Calculated properties

According to transition-state theory on ωB97M-V//r²SCAN+rVV10, the reaction OH* + aniline → NHPh* + H2O (surface group's replacement) on OH-terminated α-cristobalite SiO2(101), 4.9 single SiOH/nm² (periodic surface cell, 1.63 nm²) (remark: not checked against measurements) has a log10 k_ads→TS (k in s⁻¹) at 300 °C of -3.2 and a log10 k_ads→TS (k in s⁻¹) at 400 °C of -0.9.
According to transition-state theory on rev-vdW-DF2//r²SCAN+rVV10, the etch step (*Si)Ge(OH)3 + HF(g) + H2O(g) → *SiH + GeF(OH)3(g) + H2O(g) (HF breaking the last Ge-Si back bond, with H2O as the proton's relay) on Si(111) with every top Si atom bearing a single H (1.15 nm^2 surface supercell) (remark: r2SCAN+rVV10 missed its lab check on barriers) has a log10 k_ads→TS (s⁻¹) at 25 °C, adsorbed state as reactant of -25.2, a log10 k_ads→TS (s⁻¹) at 250 °C, adsorbed state as reactant of -9.4 and a log10 k_ads→TS (s⁻¹) at 600 °C, adsorbed state as reactant of -1.0.
At the transition-state theory on HSE06-D3(BJ)//r²SCAN+rVV10 with a ωB97M-V cluster correction level, the reaction GeH3SiH3(g) + H* → SiH3* + GeH4(g) (exchange with a surface group; the two bonds swap partners) at a surface Ge atom next to Ge on H-saturated Si(001)-(2×1) surface (slab area 2.36 nm² per cell) (remark: not checked against measurements) shows a log10 surface reaction rate constant (s⁻¹, from the adsorbed state, 800 °C) of 1.2 and a log10 surface reaction rate constant (s⁻¹, from the adsorbed state, 1000 °C) of 3.1.